Simulation summary

| crystal | space group | case | theory | remark | result |
|---|---|---|---|---|---|
| substitutional hydrogen on an oxygen site, H_O, in amorphous aluminum tin zinc oxide (Al:Sn:Zn = 1:2:4) | - | mean over sites, Fermi level at the conduction band minimum, against ½O2 and ½H2 | DD-PBE0 | a learned potential made the glass; not checked against measurements; some of its traps are shallow in r2SCAN, and may ionise in a larger cell; at some sites another trap is over 1 eV lower | E_form, charge state -1 3.41 eV |
| a-InGaZnO (In:Ga:Zn = 3:2:1) | - | Zn atom (bonded to 4 O; 2.92 Å from the defect) at an O vacancy holding one H (charge +1; as H on metal; the missing O was bonded to 2 In, 1 Ga and 1 Zn; nearest metals In at 2.0 Å, In at 2.1 Å, Ga at 2.7 Å, Zn at 2.9 Å and Zn at 3.0 Å) | HSE06 on r2SCAN geometries | such values missed their lab check; a learned potential made the glass | zinc-67 quadrupolar coupling C_Q 28.8 MHz |
| [VOF(OH)₂(H₂O)]- in aqueous media | - | distorted trigonal bipyramidal, doublet | ωB97M-V/SMD//B3LYP-D4 with no outer waters | - | V atomic spin density 1.07 |
| a bilayer of PtSSe (Se-Pt-S from the bottom) on PtSSe (S-Pt-Se from the bottom) with its upper layer shifted 5/12 of the cell's long diagonal from AbC CbA stacking | - | sites lettered from the bottom, anions in capitals, AbC AcB is at 1/3 | r2SCAN+rVV10 | not checked against measurements | energy difference relative to the AbC AcB stacking configuration 11.83 meV per unit cell; vdW gap d_vdW (atomic plane to atomic plane) 3.173 Å; dipole potential step (upper vacuum relative to lower vacuum) 47.9 mV |
| SnS₂-supported PtSSe layer (S-Pt-Se bottom to top) under the AbC AcB → AbC BaC sliding transition | - | sites lettered from the bottom, anions in capitals, strained to a common lattice | DFT-LDA | not checked against measurements | interlayer shear strength τ_s out of AbC BaC stacking 653 MPa |
| polar orthorhombic (Pca21) HfO₂ with La on 6.25% of the cation sites and H on 3.12% of the anion sites | - | stress-free, one quasi-random Hf30La2O62H2 cell, uniform polarization reversal with the polar and spacer layers swapping roles | r2SCAN+rVV10 | - | average displacement of the anions with respect to the cations 0.554 Å; path-averaged effective charge of an anion -1.91 e |
| W | Im3̄m | ordered Mg-for-W substitution (1 per 16 W sites), neutral W15Mg cell of symmetry Pm-3m | DFT (PBEsol) | - | mean a-axis lattice parameter in terms of the host cell 3.154 Å |
| reaction Al(C2H5)3* → Al(C2H5)2* + C2H5* on Al-terminated γ-TiAl(110) precovered with 7.3 Br per nm² | - | 1.37 nm² cell | harmonic transition-state theory on r2SCAN+rVV10//rev-vdW-DF2 | the same calculation in rev-vdW-DF2 missed its lab check on clean surfaces' barriers; the surface itself rearranges; the layer has a lower arrangement that the search missed; the saddle has no imaginary mode on a rigid slab; may include a further rebuilding of the surface; the saddle is mainly another motion than the bond's breaking; the slab's lower magnetic state isn't used; may be too fast, as any rise to the separated fragments isn't counted | log10 k_f(200 °C) in s⁻¹ 6.4; log10 k_f(300 °C) in s⁻¹ 7.5; log10 k_f(400 °C) in s⁻¹ 8.2 |